Simulation summary

According to r2SCAN-D4/SMD//B3LYP-D4, the cleavage of the Si–O bond by aqueous OH⁻ in the Si(OSiH3)F2-OSiH3 cluster model of SiO2 (6 additional explicit H₂O, etchant at 1 mol L⁻¹, associative reaction path) (remark: this method missed its lab check; the change with temperature is unreliable) has a decadic logarithm of the Eyring–Polanyi rate per bond in s⁻¹ at 80 °C with etchant at 1 mol dm⁻³ of 4.1.
According to DLPNO-CCSD(T)/CBS//B3LYP-D4 plus ωB97M-V/SMD solvation, the aqueous cleavage of the Si-Si bond of SiHF2-SiH3 (a cluster model of silicon) by HF2⁻ with NH4⁺ (3 further explicit waters, etchant at 1 mol/L, its parts already together, associative path) (remark: this method missed its lab check; the change with temperature is unreliable) has a log10(k_Eyring/s⁻¹) per bond at 80 °C with 1 mol/L pre-associated etchant of 0.3.
According to LC-ωPBE-D3(BJ)/SMD//B3LYP-D4, acid hydrolysis of the V–O bond in the V2O5 cluster model VO(OH)2-OVO(OH)2 by aqueous H3O⁺ (3 additional explicit water molecules, 1 M etchant, hydrolysis) (remark: this method missed its lab check; the change with temperature is unreliable; the metal has fewer neighbors than in many solids, so may react far more easily than its film; the metal may hold too few waters; ωB97M-V's barriers on metals are below measured ones; forms with a further bridge, which can be much lower, were left out) has a decadic logarithm of the Eyring–Polanyi rate per bond in s⁻¹ at 160 °C with etchant at 1 mol dm⁻³ of 1.3.
At the ωB97M-V/C-PCM//B3LYP-D4 level, acid-mediated hydrolysis of the silicon–bromine bond by aqueous H3O⁺ on a halogen-etched silicon surface modeled as a Si(SiH3)3–Br cluster (4 additional explicit H₂O, etchant at 1 mol L⁻¹, associative reaction path) (remark: this method missed its lab check; the change with temperature is unreliable; rough, as its top isn't a saddle; probably too high, as the hydronium must stay beside the bond) shows a decadic logarithm of the Eyring–Polanyi rate per bond in s⁻¹ at 80 °C with etchant at 1 mol dm⁻³ of 1.7 and a decadic logarithm of the Eyring–Polanyi rate per bond in s⁻¹ at 160 °C with etchant at 1 mol dm⁻³ of 2.0.
At the LC-ωPBE-D3(BJ)/SMD//B3LYP-D4 level, the H3PO4-mediated Ti–N bond cleavage in water of Ti(NH2)3–NHTi(NH2)3, a cluster representing a nitrogen-rich titanium nitride (with 3 extra explicit water molecules and 1 M etchant, route where the new group first attaches to the metal) (remark: this method missed its lab check; the change with temperature is unreliable; the metal has fewer neighbors than in many solids, so may react far more easily than its film; the metal may hold too few waters; ωB97M-V's barriers on metals are below measured ones; forms with a further bridge, which can be much lower, were left out) shows a decadic logarithm of the Eyring–Polanyi rate per bond in s⁻¹ at 80 °C with etchant at 1 mol dm⁻³ of 4.2 and a decadic logarithm of the Eyring–Polanyi rate per bond in s⁻¹ at 160 °C with etchant at 1 mol dm⁻³ of 5.8.
According to PBE0-D3(BJ)/SMD//B3LYP-D4, the oxidation of the Si–Si bond in the silicon cluster model SiH(SiH3)2-SiH3 by HO2⁻ in aqueous solution (multistep oxidation pathway, [etchant] = 1 M, without additional explicit water) (remark: this method missed its lab check; the change with temperature is unreliable; with so few waters the barrier may be far off) has a decadic logarithm of the Eyring–Polanyi rate per bond in s⁻¹ at 80 °C with etchant at 1 mol dm⁻³ of 8.0.
At the PBE0-D3(BJ)/SMD//B3LYP-D4 level, the aqueous cleavage of the Si-C bond of SiF3-CH2F (a cluster model of a low-k film, as made or after a plasma) by OH⁻ (3 further explicit waters, etchant at 1 mol/L, associative path) (remark: this method missed its lab check; the change with temperature is unreliable) shows a decadic logarithm of the Eyring–Polanyi rate per bond in s⁻¹ at 80 °C with etchant at 1 mol dm⁻³ of -7.0.
At the DLPNO-CCSD(T)/CBS//B3LYP-D4 plus ωB97M-V/SMD solvation level, the aqueous cleavage of the Ge-H bond of GeH3-H by HF with H3O⁺ (1 M pre-complexed etchant, +3 explicit H2O, direct reaction, no adduct formed) (remark: this method missed its lab check; the change with temperature is unreliable; ωB97M-V's barriers for Ge and SiGe are far above those from measured etch rates) shows a log10(k_Eyring/s⁻¹) per bond at 80 °C with 1 mol/L pre-associated etchant of -10.1.